compound	space group	method	energy lowering from the trial's own spin structure to the most stable one found, whether collinear or non-collinear [meV per magnetic atom]	energy gain of noncollinear order at fixed geometry [meV per magnetic atom]	angle between the nearest non-collinear spins [°]	noncollinear stabilization energy relative to the most stable collinear configuration [meV per magnetic atom]	energy lowering from the most stable planar or collinear to a non-coplanar spin structure [meV per magnetic atom]	stabilisation of the most favourable collinear or non-collinear magnetic structure with respect to FM [meV per magnetic atom]
iron molybdenum oxide (Fe4Mo2O9)	P-1	r2SCAN+U	2.2	0.0	147	2.2	0.0	253